Cl on O's site next to Y on Zr's site in monoclinic ZrO2 in P21/c (charge +1, spin 1/2, on the O site with 3 Zr at a mean 2.09 Å, about C1 symmetry) was studied in HSE06 hybrid DFT (remark: this charge is never the stable one), where its net spin on all the Cl atoms equals 0.14 electrons, its net spin on all the O atoms equals 0.88 electrons, its net spin on all the Y atoms equals 0.00 electrons and its net spin on all the Zr atoms equals -0.01 electrons.